With rev-vdW-DF2, we obtain for one Sr atom on free-standing pristine monolayer 1H-TaS2 (where it lands) (remark: the same calculation in r2SCAN+rVV10 missed its lab check) a perpendicular distance from the mid-plane of the sheet of 3.40 Å.
With r2SCAN+rVV10, we obtain for an isolated Co atom on suspended single-layer h-BN with a V_B defect whose 3 nearest-neighbour atoms are replaced by O (adatom at its binding site) (remark: this method missed its lab check) a perpendicular distance from the mid-plane of the sheet of 1.63 Å.
Calculations on single Sn atom on free-standing ML 1T-HfS$_{2}$ with a top-bottom S vacancy pair at the shortest possible separation (at the energy maximum along the penetration reaction coordinate) with r2SCAN+rVV10 yield a perpendicular distance from the mid-plane of the sheet of 0.00 Å, a q$_{Bader}$(Sn) of -0.53 e, a closest Sn–Hf distance of 2.65 Å and a deformation energy of the sheet of 1.93 eV.
Calculations on single K atom on freestanding 1H-phase MoTe$_{2}$ monolayer with two Te vacancies on opposite faces at nearest sites (adatom at its binding site) with r2SCAN+rVV10 (remark: this method missed its lab check) yield a perpendicular distance from the mid-plane of the sheet of 3.42 Å.
Calculations on one Pd adatom on free-standing monolayer 1H-MoS$_{2}$ carrying a columnar O double substitution of S (at the energy maximum along the penetration reaction coordinate) with r2SCAN+rVV10 yield a perpendicular distance from the mid-plane of the sheet of 0.00 Å, a q$_{Bader}$(Pd) of -0.08 e, a Hirshfeld atomic spin moment, Pd of 0.00 μB, a total magnetic moment of 0 μB, a closest Pd–S distance of 2.27 Å and a closest Pd–Mo distance of 2.31 Å.
Calculations on one In atom on free-standing monolayer 1T-SnS2 with two S vacancies, one in each face and as close as they can be (at its deepest site) with r2SCAN+rVV10 yield a perpendicular distance from the mid-plane of the sheet of 0.00 Å, a q$_{Bader}$(In) of 1.14 e, a Hirshfeld atomic spin moment, In of 0.02 μB, a total magnetic moment of 1 μB and a closest In–S distance of 2.58 Å.
Calculations on single Re atom on unsupported graphene with a six-carbon hole (one ring) functionalized with H, one per rim atom on all 6 rim atoms (adatom at its binding site) with r2SCAN+rVV10 (remark: this method missed its lab check) yield a perpendicular distance from the mid-plane of the sheet of 1.76 Å.
Calculations on one Cs atom on free-standing monolayer 1H-MoS2 with a 21.8° tilt boundary of pentagons and heptagons, with Mo-Mo bonds (where it lands) with r2SCAN+rVV10 (remark: this method missed its lab check) yield a perpendicular distance from the mid-plane of the sheet of 3.96 Å.
Calculations on single K atom on free-standing ML 1T-TiS$_{2}$ with a top-bottom S vacancy pair at the shortest possible separation (at the energy maximum along the penetration reaction coordinate) with r2SCAN+rVV10 yield a perpendicular distance from the mid-plane of the sheet of 0.09 Å, a q$_{Bader}$(K) of 0.78 e, a Hirshfeld atomic spin moment, K of 0.01 μB, a total magnetic moment of 5 μB, a closest K–S distance of 2.91 Å and a closest K–Ti distance of 3.10 Å.
With r2SCAN+rVV10, we obtain for Rh single atom on freestanding 1H-MoS$_{2}$ (monolayer) with a 21.8° tilt grain boundary of 5-7 dislocation cores and Mo-Mo bonds (at the energy maximum along the penetration reaction coordinate) a perpendicular distance from the mid-plane of the sheet of 0.00 Å, a q$_{Bader}$(Rh) of -0.07 e, a closest Rh–S distance of 2.35 Å, a closest Rh–Mo distance of 2.45 Å and a deformation energy of the sheet of 1.69 eV.
With r2SCAN+rVV10, we obtain for single Ni atom on free-standing ML 1T-TiS$_{2}$ with a top-bottom S vacancy pair at the shortest possible separation (at the energy maximum along the penetration reaction coordinate) a perpendicular distance from the mid-plane of the sheet of 2.24 Å, a q$_{Bader}$(Ni) of 0.37 e, a closest Ni–S distance of 2.12 Å, a closest Ni–Ti distance of 2.30 Å and a deformation energy of the sheet of -0.10 eV.
With r2SCAN+rVV10, we obtain for an Zn adatom on suspended graphene containing a divacancy (DV) (adatom at its binding site) (remark: this method missed its lab check) a perpendicular distance from the mid-plane of the sheet of 2.62 Å.
With r2SCAN+rVV10, we obtain for one Mo atom on free-standing monolayer h-BN with a six-atom hole (one ring) whose 6 rim atoms each carry one H (where it lands) (remark: this method missed its lab check) a perpendicular distance from the mid-plane of the sheet of 2.40 Å.
Calculations on one Sb adatom on free-standing graphene with a ring vacancy, i.e. six atoms of one hexagon missing (at the energy maximum along the penetration reaction coordinate) with r2SCAN+rVV10 (remark: the saddle is unconfirmed) yield a perpendicular distance from the mid-plane of the sheet of 0.00 Å, a q$_{Bader}$(Sb) of 0.89 e, a Hirshfeld atomic spin moment, Sb of 0.71 μB, a total magnetic moment of 1 μB, a closest Sb–C distance of 2.14 Å and a deformation energy of the sheet of 0.22 eV.
Calculations on a single Xe atom on freestanding graphene with a pore formed by removing one C₆ ring and replacing the 6 edge atoms with N (activated complex for permeation) with r2SCAN+rVV10 yield a perpendicular distance to the sheet mid-plane of 0.01 Å, an in-plane offset d$_{∥}$ relative to the defect center of 0.00 Å, a q$_{Bader}$(Xe) of 0.14 e, a smallest separation between the guest xenon and any nitrogen atom of the host sheet of 2.89 Å, a mean outward in-plane relaxation of the nearest atoms around the opening, away from the guest of 0.05 Å and a largest atomic shift in the 2D host lattice of 0.06 Å.
Calculations on lone Ir atom on a free-standing 1H-MoS$_{2}$ sheet, one layer thick, with Re substituting for one Mo (at the energy maximum along the penetration reaction coordinate) with r2SCAN+rVV10 yield a perpendicular distance from the mid-plane of the sheet of 0.81 Å, a q$_{Bader}$(Ir) of 0.09 e, a Hirshfeld atomic spin moment, Ir of 0.17 μB, a total magnetic moment of 0 μB, a closest Ir–S distance of 2.27 Å and a closest Ir–Re distance of 2.42 Å.
Calculations on single K atom on freestanding 1H-phase MoSe$_{2}$ monolayer with two Se vacancies on opposite faces at nearest sites (at the energy maximum along the penetration reaction coordinate) with r2SCAN+rVV10 (remark: the highest hop lies on one face, not in the crossing) yield a perpendicular distance from the mid-plane of the sheet of 2.34 Å, a q$_{Bader}$(K) of 0.85 e, a Hirshfeld atomic spin moment, K of 0.06 μB, a total magnetic moment of 3 μB, a closest K–Se distance of 3.45 Å and a closest K–Mo distance of 3.67 Å.
Calculations on one Pt atom on free-standing graphene with a N-substituted C monovacancy (3 N atoms replacing the rim atoms) (adatom at its binding site) with r2SCAN+rVV10 (remark: this method missed its lab check) yield a perpendicular distance from the mid-plane of the sheet of 1.61 Å.
Calculations on one Rh atom on free-standing pristine monolayer 1T-PtSe2 (at the transition state for passing through) with r2SCAN+rVV10 yield a perpendicular distance from the mid-plane of the sheet of 0.47 Å, a q$_{Bader}$(Rh) of 0.29 e, a Hirshfeld atomic spin moment, Rh of 0.40 μB, a total magnetic moment of 1 μB, a closest Rh–Se distance of 2.31 Å and a closest Rh–Pt distance of 2.59 Å.
Calculations on single Cd adatom on a free-standing pristine 1T-SnS$_{2}$ monolayer (at the energy maximum along the penetration reaction coordinate) with r2SCAN+rVV10 yield a perpendicular distance from the mid-plane of the sheet of 2.08 Å, a q$_{Bader}$(Cd) of 0.89 e, a Hirshfeld atomic spin moment, Cd of 0.00 μB, a total magnetic moment of 0 μB, a closest Cd–S distance of 2.37 Å and a deformation energy of the sheet of 5.03 eV.
Calculations on Ni adatom on free-standing 1L 1H-TaS$_{2}$ with one V_Ta point defect (at the energy maximum along the penetration reaction coordinate) with rev-vdW-DF2 yield a perpendicular distance from the mid-plane of the sheet of 0.00 Å, a q$_{Bader}$(Ni) of 0.47 e, a Hirshfeld atomic spin moment, Ni of 0.00 μB, a total magnetic moment of 0 μB, a closest Ni–S distance of 2.28 Å and a closest Ni–Ta distance of 3.00 Å.
With rev-vdW-DF2, we obtain for Zn adatom on free-standing 1L 1H-TaS$_{2}$ with one V_Ta point defect (at the energy maximum along the penetration reaction coordinate) a perpendicular distance from the mid-plane of the sheet of 0.84 Å, a q$_{Bader}$(Zn) of 0.78 e, a Hirshfeld atomic spin moment, Zn of 0.01 μB, a total magnetic moment of 0.24 μB, a closest Zn–S distance of 2.26 Å and a closest Zn–Ta distance of 3.04 Å.
Calculations on single Zn adatom on a free-standing pristine 1T-HfSe$_{2}$ monolayer (at the energy maximum along the penetration reaction coordinate) with r2SCAN+rVV10 yield a perpendicular distance from the mid-plane of the sheet of 0.22 Å, a q$_{Bader}$(Zn) of 0.48 e, a closest Zn–Se distance of 2.24 Å, a closest Zn–Hf distance of 2.56 Å and a deformation energy of the sheet of 3.18 eV.
Calculations on one Bi atom on a perfect, vacancy-free 1H-MoSe$_{2}$ ML sheet (freestanding) (adatom at its binding site) with r2SCAN+rVV10 (remark: this method missed its lab check) yield a perpendicular distance from the mid-plane of the sheet of 4.66 Å.
Calculations on W single atom on freestanding 1H-MoS$_{2}$ (monolayer) with a 21.8° tilt grain boundary of 5-7 dislocation cores and Mo-Mo bonds (in the ground-state configuration) with r2SCAN+rVV10 yield a perpendicular distance from the mid-plane of the sheet of 0.00 Å, a q$_{Bader}$(W) of 1.16 e, a closest W–S distance of 2.47 Å and a closest W–Mo distance of 2.55 Å.
Calculations on single Ti atom on freestanding 1H-phase TaS$_{2}$ monolayer with two S vacancies on opposite faces at nearest sites (adatom at its binding site) with rev-vdW-DF2 (remark: the same calculation in r2SCAN+rVV10 missed its lab check) yield a perpendicular distance from the mid-plane of the sheet of 2.08 Å.
Calculations on an isolated Ru atom on free-standing Stone-Wales-defected graphene (at the energy maximum along the penetration reaction coordinate) with r2SCAN+rVV10 yield a perpendicular distance from the mid-plane of the sheet of 0.66 Å, a q$_{Bader}$(Ru) of 0.79 e, a Hirshfeld atomic spin moment, Ru of 1.13 μB, a total magnetic moment of 2 μB, a closest Ru–C distance of 1.88 Å and a deformation energy of the sheet of 8.30 eV.
With r2SCAN+rVV10, we obtain for V adatom on free-standing h-BN monolayer containing a four-atom nanopore (one N and its three nearest neighbours) with O in place of its 6 rim atoms (adatom at its binding site) (remark: this method missed its lab check) a perpendicular distance from the mid-plane of the sheet of 1.66 Å.
With r2SCAN+rVV10, we obtain for one He atom on free-standing monolayer 1H-WSe2 with two Se vacancies, one in each face and as close as they can be (in the physisorbed state) a perpendicular distance to the sheet mid-plane of 3.99 Å, an in-plane offset d$_{∥}$ relative to the defect center of 0.04 Å, a q$_{Bader}$(He) of -0.01 e, a smallest separation between the guest helium and any tungsten atom of the host sheet of 4.30 Å, a smallest separation between the guest helium and any selenium atom of the host sheet of 3.91 Å and a largest atomic shift in the 2D host lattice of 0.00 Å.
Calculations on lone Ru atom on a substrate-free pristine GaSe single layer (at the energy maximum along the penetration reaction coordinate) with r2SCAN+rVV10 yield a perpendicular distance from the mid-plane of the sheet of 3.90 Å, a q$_{Bader}$(Ru) of 0.18 e, a Hirshfeld atomic spin moment, Ru of 1.79 μB, a total magnetic moment of 2 μB, a closest Ru–Se distance of 2.48 Å and a deformation energy of the sheet of 0.18 eV.
Calculations on lone Ir atom on a substrate-free pristine InSe single layer (adatom at its binding site) with r2SCAN+rVV10 (remark: this method missed its lab check) yield a perpendicular distance from the mid-plane of the sheet of 2.65 Å.
Calculations on Nb single atom on freestanding 1H-MoS$_{2}$ (monolayer) with a 21.8° tilt grain boundary of 5-7 dislocation cores and Mo-Mo bonds (at the energy maximum along the penetration reaction coordinate) with r2SCAN+rVV10 yield a perpendicular distance from the mid-plane of the sheet of 0.40 Å, a q$_{Bader}$(Nb) of 1.20 e, a Hirshfeld atomic spin moment, Nb of 0.00 μB, a total magnetic moment of 1 μB, a closest Nb–Mo distance of 2.42 Å and a closest Nb–S distance of 2.50 Å.